DFT results

r2SCAN meta-GGA gives NiAs-type NbS (space group P63/mmc) a N(E) within ~0.2 eV of E_F of 1.044 states/eV per atom, an average v_F of 3.220 10⁵ m/s and a relative energy vs. the P-6m2 polymorph of 352.7 meV/atom.
r2SCAN meta-GGA predicts that Sn3SiGe4 (space group Amm2) (+1.6% uniaxial strain along [001]) (remark: doubtful: the k-mesh, or the interpolation on it, may be too coarse) has a N(E) within ~0.2 eV of E_F of 0.062 states/eV per atom.